WSeTe, nanosheet | GGA-PBEsol | mean distance to the closest neighbouring atom: 2.586 Å | height difference Δz between the highest and lowest atoms: 3.772 Å | lattice parameter along the a axis: 3.382 Å | unit-cell edge length b: 5.832 Å | average nearest-neighbor distance at the 6-coordinate W site: 2.620 Å
In2TeO3 [Pma2], using the Hg2TeO3 cell parameters | rVV10 | mean distance to the closest neighbouring atom: 2.105 Å | d_avg (In site to first-shell neighbours): 2.433 Å
AgInBi2 [P-6m2], using the AgInSn2 cell parameters | r2SCAN meta-GGA | mean distance to the closest neighbouring atom: 2.886 Å | average nearest-neighbor distance at the 6-coordinate Bi site: 3.000 Å
HfNb2CN2 [P3m1], +6.75% [1-100]/[0001] shear strain | r2SCAN meta-GGA | mean distance to the closest neighbouring atom: 2.154 Å | shortest C–neighbor distance in the first coordination shell: 2.179 Å | d_max from C to its first coordination shell: 2.272 Å
Fe2Co3Ni3 [Pmmm], (001) plane strained biaxially by +4.5%, remaining dimensions unchanged | GGA-PBE | mean distance to the closest neighbouring atom: 2.553 Å | shortest Ni–neighbor distance in the first coordination shell: 2.545 Å | d_max from Ni to its first coordination shell: 2.609 Å
FeCo2S4 [C2/m], on the lattice of FeCo2Se4 | GGA-PBE | mean distance to the closest neighbouring atom: 2.336 Å | d_avg (S site to first-shell neighbours): 2.409 Å
InGaP2 [P3m1], +1.6% [0001] uniaxial strain, lateral dimensions fixed | DFT-LDA | mean distance to the closest neighbouring atom: 2.417 Å | shortest P–neighbor distance in the first coordination shell: 2.360 Å | d_max from P to its first coordination shell: 2.553 Å
ZrVSe2Te2 [Pm], +2.25% [010]/[001] shear strain | PBE+D3(BJ) | mean distance to the closest neighbouring atom: 2.616 Å | shortest Zr–neighbor distance in the first coordination shell: 2.626 Å | d_max from Zr to its first coordination shell: 2.902 Å
HfZrNb2O8 [P422], using the HfZrTi2O8 cell parameters | GGA-PBE | mean distance to the closest neighbouring atom: 1.994 Å | average nearest-neighbor distance at the 4-coordinate Nb site: 1.957 Å
PdFe2 [Fmmm], using the MnFe2 cell parameters | GGA-PBE | mean distance to the closest neighbouring atom: 2.357 Å | average nearest-neighbor distance at the 8-coordinate Pd site: 2.474 Å
Sb2SeTe2, nanosheet, +0.75% uniaxial strain along the shortest lattice vector | r2SCAN meta-GGA | mean distance to the closest neighbouring atom: 2.953 Å | height difference Δz between the highest and lowest atoms: 7.228 Å | shortest Sb–neighbor distance in the first coordination shell: 2.810 Å | d_max from Sb to its first coordination shell: 3.175 Å | in-plane transverse strain: -0.226 %
AlB5N6 [Cm], (100) plane strained biaxially by -3.6%, remaining dimensions unchanged | DFT-LDA | mean distance to the closest neighbouring atom: 1.531 Å | shortest N–neighbor distance in the first coordination shell: 1.464 Å | d_max from N to its first coordination shell: 1.786 Å